Calculated properties

tetragonal Zr6C2N(100) in P4_2/mnm, #136 (film thickness 10.8 Å) was studied in HISS, where its work function equals 2.97 eV.